{"formula": "CaF2-type NiSi2", "case": "(110)-plane biaxial strain: -1.5%", "xc": "CHGNet 0.3.0 (machine-learned potential)", "E_strained − E_unstrained [meV per atom]": -1.669, "mean in-plane stress σ∥ (positive = tensile) [GPa]": 0.195}
{"formula": "Sc4PSe3", "sg": "Pm-3m, #221", "case": "(111)-plane biaxial strain: -2%", "xc": "HSE03", "E_strained − E_unstrained [meV per atom]": 6.989, "mean in-plane stress σ∥ (positive = tensile) [GPa]": -2.881}
{"formula": "Fe2CoIr6", "sg": "P-31m, #162", "case": "(0001)-plane biaxial strain: +3%", "xc": "PET-OMat-S (machine-learned potential)", "E_strained − E_unstrained [meV per atom]": 41.92, "mean in-plane stress σ∥ (positive = tensile) [GPa]": 15.51}
{"formula": "ZnAl2O4 spinel", "case": "(110)-plane biaxial strain: -1%", "xc": "DFT-r2SCAN", "E_strained − E_unstrained [meV per atom]": 2.540, "mean in-plane stress σ∥ (positive = tensile) [GPa]": -4.353}
{"formula": "Zn3HgW2O8", "sg": "P1, #1", "case": "under uniaxial strain of +2.4% in the [001] direction", "xc": "DFT-PBEsol", "E_strained − E_unstrained [meV per atom]": 1.384, "σ_uniaxial (tensile > 0) [GPa]": 1.308}
{"formula": "InAl2GaAs2Sb2", "sg": "Pm, #6", "case": "(010)-plane biaxial strain: +1.5%", "xc": "DFT-PBEsol", "E_strained − E_unstrained [meV per atom]": 4.093, "mean in-plane stress σ∥ (positive = tensile) [GPa]": 1.601}
{"formula": "Ba2Br5", "sg": "Ibam, #72", "case": "(001)-plane biaxial strain: -1.5%", "xc": "DFT-PBEsol", "E_strained − E_unstrained [meV per atom]": 2.692, "mean in-plane stress σ∥ (positive = tensile) [GPa]": -0.951}
{"formula": "IrNi5", "sg": "Cmmm, #65", "case": "(010)-plane biaxial strain: -0.75%", "xc": "SevenNet-l3i5 (machine-learned potential)", "E_strained − E_unstrained [meV per atom]": 0.942, "mean in-plane stress σ∥ (positive = tensile) [GPa]": -1.800}